Calculated properties

According to r²SCAN, one N atom replacing one O atom in a-Ga₂O₃ (Q = 0, N coordination: 3 × Ga at 1.85, 1.91, 1.93 Å) (remark: a learned potential made the glass) has a Bader charge of that N of -1.17 e. According to r²SCAN, a substitutional nitrogen impurity (N_O) in amorphous In-Ga-Zn-O of composition In:Ga:Zn = 5:1:3 (charge 0, with N bonded to Zn at 1.98 Å, In at 2.10 Å, In at 2.18 Å, Zn at 2.25 Å) (remark: a learned potential made the glass) has a Bader charge of that N of -1.16 e.